First-principles data

PBEsol ΔSCF on r2SCAN+rVV10 geometries run on surface-hydroxylated m-ZrO₂(-111) (4.5 OH_br/nm²), surface Zr atom (bonded to 6 O, and to N of the adsorbate; 1.7 Å below the adsorbate-free surface's top heavy atom) beside the adsorbed product of the step OH* + aniline → NHPh* + H2O, coverage 0.75 × 10¹⁴ cm⁻² (remark: its lab check passed, but had no case like this; the product may have lower forms; less sure for a transition metal in a compound) finished: core-level Zr 3d5/2 binding-energy shift (relative to the substrate's own line) = -0.32 eV